compound	symmetry	system	theory	remark	result
the aqueous cleavage of the Ti-O bond of Ti(OH)2F-OTi(OH)3 (a cluster model of TiO2) by F⁻	-	3 further explicit waters, etchant at 1 mol/L, a path on which the metal first binds the new group	ωB97M-V/SMD//B3LYP-D4	this method missed its lab check; the metal has fewer neighbors than in many solids, so may react far more easily than its film; the metal may hold too few waters; ωB97M-V's barriers on metals are below measured ones; forms with a further bridge, which can be much lower, were left out	gas-phase electronic energy component of the Gibbs free energy of activation at 25 °C 27.4 kJ mol⁻¹; implicit solvation contribution to the free energy barrier at 25 °C 26.2 kJ mol⁻¹; ZPE part of the Gibbs barrier (25 °C) -7.4 kJ mol⁻¹; thermal enthalpy part of the Gibbs energy barrier at 25 °C -0.9 kJ mol⁻¹; entropic contribution (−TΔS‡) to the Gibbs free energy of activation at 25 °C 1.0 kJ mol⁻¹
amorphous phase of In-Ga-Zn-O with 5:1:3 cation stoichiometry	-	O atom (bonded to 2 In and 2 Zn at 1.92 to 2.21 Å), no defects, quench #1	r²SCAN	such values missed their lab check; a learned potential made the glass	¹⁷O quadrupole coupling C_Q (eQV_zz/h) 1.15 MHz; asymmetry η<sub>Q</sub> of the quadrupole coupling tensor 0.76
two-atom system of uncharged Cs and Hf in free space	-	sign convention: + for a positive Hf end, state: lowest found	scalar-relativistic r2SCAN	-	μ(R = 0.9 Å) -5.15 D; μ(R = 1 Å) -4.04 D; μ(R = 1.1 Å) -2.77 D; μ(R = 1.2 Å) -1.84 D; μ(R = 1.3 Å) -0.93 D; μ(R = 1.4 Å) -0.69 D
OH-covered SiO<sub>2</sub> (101) surface (α-cristobalite model) with 4.9 (Si-O)3Si-OH groups per nm²	-	etch step (*O)3SiF + CH2F2(g) → (*O)2SiF2 + *OCH2F (CH2F2 breaking the Si-O back bond), A = 1.63 nm² per surface cell	transition-state theory on ωB97M-V//r2SCAN+rVV10	r2SCAN+rVV10 missed its lab check on barriers	log10 of the rate per empty site in s⁻¹ for gas-phase reactant at 1 Torr crossing the barrier at 25 °C -39.2; log10 of the rate per empty site in s⁻¹ for gas-phase reactant at 1 Torr crossing the barrier at 250 °C -21.7; log10 of the rate per empty site in s⁻¹ for gas-phase reactant at 1 Torr crossing the barrier at 600 °C -12.2; log10 of the rate constant (s⁻¹) from the adsorbed state at 25 °C -34.4; log10 of the rate constant (s⁻¹) from the adsorbed state at 250 °C -14.7; log10 of the rate constant (s⁻¹) from the adsorbed state at 600 °C -4.1
O vacancy–H complex near the amorphous Al<sub>2</sub>O<sub>3</sub>/bixbyite In<sub>2</sub>O<sub>3</sub>(001) interface	-	7.3 Å past interface 1 into the bixbyite In<sub>2</sub>O<sub>3</sub>	r²SCAN	one site in one model; the passivant doesn't stay bonded at the defect; its depth differs with its charge; not checked against measurements	energy of the passivation reaction (products minus reactants), with the atomic chemical potential set by H<sub>2</sub> molecules and E<sub>F</sub> at the centre of the gap of bixbyite In<sub>2</sub>O<sub>3</sub> -1.06 eV
alpha-germanium selenide	Pnma, orthorhombic	Zr incorporated on the Ge sublattice (Zr<sub>Ge</sub>)	r2SCAN+rVV10	the spin is unsure	number of unpaired electrons in the +2 charge state 0.0; number of unpaired electrons in the +1 charge state 1; local magnetic moment on the Zr atom in charge state +1, within its PAW sphere 0.55 μ_B
the gas-phase oxidative addition Pt(CH3)2 + SiH2Cl2 → Pt(SiH2Cl)(CH3)2Cl	-	-	transition-state theory with Eckart tunneling on CCSD(T)//ωB97X-D3(BJ)	the same calculation in ωB97M-V missed its lab check on rates; overstated, as the saddle lies below the reactants; may be far slower at low pressure; its basis overbinds saddles with such heavy atoms, so the barrier is probably too low	decadic logarithm of the reaction rate constant in cm³ per molecule per second at 100 °C in the high-pressure limit -9.6; decadic logarithm of the reaction rate constant in cm³ per molecule per second at 200 °C in the high-pressure limit -9.8; decadic logarithm of the reaction rate constant in cm³ per molecule per second at 300 °C in the high-pressure limit -10.4; decadic logarithm of the reaction rate constant in cm³ per molecule per second at 400 °C in the high-pressure limit -11.0
gas-phase dissociative ionization e⁻ + Sb(vinyl)2 → Sb(vinyl) + C2H3⁺ + 2 e⁻	-	-	r2SCAN-D4//ωB97X-D3(BJ)	not checked against measurements	thermodynamic threshold energy at 0 K 11.32 eV
beta-Si3N4	P63/m	Mg on Si's site, charge 0, Cs symmetry, local vibrational mode: the 2nd highest of 6, mostly of atoms other than the defect's Mg	RPBE at r2SCAN's lattice	may lie within the host's longitudinal optical band	mode frequency (harmonic) 1149 cm^-1
o-HfO<sub>2</sub> (Pca2₁, polar)	-	biaxially strained (+3%) (111) film, monodomain state, direction 1 the long axis and direction 3 the polar axis, with P measured from fluorite	LDA	not checked against measurements	elastic tensor component C<sub>44</sub> 85 GPa; elastic tensor component C<sub>55</sub> 68 GPa; elastic tensor component C<sub>66</sub> 114 GPa
a parallel bilayer of InSe midway between AbbA BccB and AbbA CaaC stacking	-	under a vertical pressure of 4 GPa, sites lettered from the bottom, anions in capitals	r2SCAN+rVV10	not checked against measurements	energy (enthalpy) relative to AbbA BccB stacking 63.75 meV per unit cell; interlayer distance between facing atomic planes 2.778 Å
bare (111) face of copper	-	reaction Ru(EtCp)2 → Ru(EtCp)* + EtCp* (Ru(EtCp)2 = bis(ethylcyclopentadienyl)ruthenium) at a full inhibitor layer of pyrrole (bound by pyrrole → C4H4N* + ½ H2; 4.0 per nm²), slab cell with a surface area of 1.48 nm²	r2SCAN+rVV10	not checked against measurements; from a constrained structure, not a true saddle; the inhibitors move aside, over an unknown barrier	ΔE<sub>TS</sub> (vs. separated reactants) 3.42 eV; reaction barrier from the adsorbed state 4.43 eV; shift of the transition-state energy by the inhibitor, inhibited less uninhibited surface, each at its best site 3.55 eV
bare monoclinic ZrO2(-111)	-	intact adsorbed MoO2Cl2, coverage 0.75 per nm²	r2SCAN on r2SCAN+rVV10 geometries	at best metastable, as a reacted form is lower	adsorption-induced vacuum level shift ΔE<sub>vac</sub> (relative to the surface without adsorbate) 0.82 eV
I transfer from adsorbed SiIOC(CH<sub>3</sub>)(CHC(CH<sub>3</sub>)(O)) to the Si-terminated (011) surface of MnP-type RhSi (lattice constants b < a < c) to form SiOC(CH<sub>3</sub>)(CHC(CH<sub>3</sub>)(O))* and I*	-	-	harmonic transition-state theory on rev-vdW-DF2	this method missed its lab check on barriers	log10 of the forward rate constant in s⁻¹ at 200 °C 4.1; log10 of the forward rate constant in s⁻¹ at 300 °C 5.6; log10 of the forward rate constant in s⁻¹ at 400 °C 6.6; log10(k<sub>rev</sub>/s⁻¹) at 300 °C, per site at unit coverages 9.4
amorphous In-Ga-Zn oxide (In:Ga:Zn = 4:1:1)	-	O atom (bonded to 1 In, 1 Ga and 2 Zn; 2.77 Å from the defect) at an O vacancy holding one H (charge -1; as H on metal; the missing O was bonded to 3 In and 1 Zn; nearest metals Ga at 1.7 Å, In at 1.7 Å, In at 2.5 Å, In at 2.9 Å and Zn at 3.2 Å)	LAK on r2SCAN geometries	such values missed their lab check; a learned potential made the glass; metals trap two of the electrons, and in HSE06 such forms are almost never as stable as charge +1	¹⁷O quadrupole coupling C_Q (eQV_zz/h) -2.19 MHz
amorphous HfO2 on amorphous Al2O3	-	O atom (bonded to 1 Al at 1.70 Å and 1 Hf at 1.90 Å with an angle of 148°; 5.2 Å from the defect's centre; 0.6 Å into the amorphous Al2O3 from the interface) at interstitial H (charge -1; 0.1 Å into the amorphous HfO2 from the interface) in a stack	PBEsol ΔSCF on HSE06 geometries	atoms' shifts narrowly missed their lab check; one small model of the interface; includes a wider rearrangement of the stack	O 1s BE shift vs. the same atom without the defect -0.81 eV; O 1s chemical shift due to initial-state effects, relative to the same atom in the defect-free system -0.77 eV; core-hole screening contribution to the O 1s shift with respect to the same atom in the absence of the defect -0.04 eV
tetragonal (P42/nmc) ZrO2 with uncompensated vacancies on 3.12% of the O sites	-	clamped to the polar phase's (001) plane at +2% biaxial strain, in its own lowest orientation, Zr32O62 cell	LDA	not checked against measurements; the cell is held, and may deform if free	orientationally averaged ε<sub>∞</sub> 6.07
Si (Fd-3m) with As on 0.463% of the Si sites (2.3×10²⁰ cm⁻³)	-	periodic array of neutral dopants, at the undoped r2SCAN lattice, no spin-orbit coupling	r²SCAN	the same calculation in HSE06 missed its lab check	calculated ΔE<sub>g</sub> on doping (host-like band edges) -0.010 eV
first transition state in the aqueous cleavage of the Si-O bond of Si(OSiH3)2(SiH3)-OSiH3 (a cluster model of silicon's native oxide) by water	-	3 further explicit waters, in pure water, associative path; at this point: Si-O forms and 2 H transfers	B3LYP-D4/C-PCM	-	silicon–oxygen separation along the bond to the leaving group 1.701 Å; magnitude of the imaginary vibrational frequency 624 cm^-1; d(Si–O) of the forming bond 1.807 Å; ∠(forming bond, bond to LG) 88 deg
cleavage of the Si–Si bond in the Si cluster model SiH<sub>2</sub>(OH)-SiH(SiH<sub>3</sub>)<sub>2</sub> by aqueous HF<sub>2</sub>⁻	-	associative attack at 1 molar etchant, with 3 more water molecules included explicitly	ωB97M-V/SMD//B3LYP-D4	this method missed its lab check	E<sub>el</sub>(reactant complex) − E<sub>el</sub>(separated reactants) -37.5 kJ mol⁻¹; ΔE<sub>elec</sub> of TS1 (Si-F formation) vs. separated reactants -15.8 kJ mol⁻¹; ΔE<sub>elec</sub> of the first intermediate (adduct) vs. separated reactants -35.7 kJ mol⁻¹; electronic energy of TS2 (Si–Si bond cleavage) relative to separated reactants -21.3 kJ mol⁻¹; INT2 electronic energy relative to infinitely separated reactants (bond broken, new substituent on the central atom) -28.8 kJ mol⁻¹; relative electronic energy of TS3 (H transfer, separated reactants set to zero) -13.0 kJ mol⁻¹
[Cr(NH<sub>2</sub>OH)(H<sub>2</sub>O)<sub>5</sub>]³⁺ complex in water	-	octahedral, quartet, ligand bound by 1 O on N, protonated at amine N; ligand, in any protonation state: hydroxylamine	ωB97M-V/SMD//B3LYP-D4 with no outer waters	-	HOMO energy -11.084 eV; ε<sub>LUMO</sub> (orbital may be diffuse) -0.303 eV; solvation free energy (continuum model) -1908.6 kJ mol⁻¹; dipole moment μ about the centre of mass 8.21 D
bare (0001) face of ruthenium	-	bis(2,4-dimethylpentadienyl)ruthenium adsorbed on a full inhibitor layer of (dimethylamino)trimethylsilane (bound by SiMe3(NMe2) → SiC5H14N* + ½ H2; 1.9 per nm²), less one molecule per cell,, 1.57 nm² periodic slab, gas held at 10 Pa	transition-state theory on r2SCAN+rVV10	not checked against measurements; the inhibitors move aside, over an unknown barrier; with estimated vibrations	lg θ<sub>eq</sub> for molecular adsorption at 250 °C, with no reactions considered 0.0
gas-phase reaction GeMe3(NSi2H6) → GeMe3 + NSi2H6	-	NSi2H6: disilylamido	a collision-limit estimate on PBE0-D3(BJ)	not checked against measurements	log10(k∞,max/s⁻¹) at 200 °C -23.6; log10(k∞,max/s⁻¹) at 300 °C -16.1; log10(k∞,max/s⁻¹) at 400 °C -10.8
a-InGaZnO<sub>4</sub> obtained at a quenching rate of 3 K ps⁻¹	-	In atom (bonded to 6 O; 3.48 Å from the defect) at an O vacancy (charge 0; the missing O was bonded to 1 Ga and 2 Zn; nearest metals Zn at 1.5 Å, Ga at 1.7 Å, Zn at 1.9 Å, Zn at 3.2 Å and Zn at 3.5 Å)	LAK on r2SCAN geometries	such values missed their lab check, which had only other elements; a learned potential made the glass	quadrupole coupling constant C_Q of ¹¹⁵In -357 MHz